{"compound": "the gas-phase reaction CH2NH → HCN + H2", "method": "PBE0-D3(BJ)", "remark": "the same calculation in ωB97M-V missed its lab check on main-group barriers", "activation enthalpy at 298 K (one step) [kJ/mol]": 393.8, "activation entropy at 298 K and 1 bar (one step) [J/(mol K)]": 5}
{"compound": "Mo(110) surface with a 1/2 ML (2×1) oxygen overlayer in threefold sites", "system": "C atom (bonded to H, C and S; one of 2 alike) of intact adsorbed thiophene, coverage 0.89 × 10¹⁴ cm⁻²", "method": "RPBE ΔSCF on r2SCAN+rVV10 geometries", "remark": "its lab check passed, but had no case like this", "core-level C 1s binding energy (from the Fermi level, calibrated to one measured line) [eV]": 284.44}